* bare Cu(111) versus amorphous Al2O3 with 7.2 OH per nm², initial uptake of tetrakis(dimethylamido)zirconium with no inhibitor, precursor at 10 Pa: transition-state theory on r²SCAN+rVV10 (no better than guessing on published processes) (remark: this method missed its lab check on sticking probabilities; first steps on ideal surfaces, not a film's selectivity; one patch of a glass that a learned potential made; the slab has a lower form; this approach missed its lab check on selectivity; uptake on Cu(111) may be too high) log10 of the relative uptake rate on Cu(111) versus Al2O3 at 150 °C 0.0, log10 of the relative uptake rate on Cu(111) versus Al2O3 at 250 °C 0.0, log10 of the relative uptake rate on Cu(111) versus Al2O3 at 350 °C 0.0